Simulation summary

Task: estimate the r²SCAN result for GeSi7 in Cm.
Answer: average Ge-site bond length (4 nearest neighbors) 2.392 Å

Task: estimate the HSE result for Ag2GeMgSSe3 in Cm.
Answer: average Ge-site bond length (4 nearest neighbors) 2.341 Å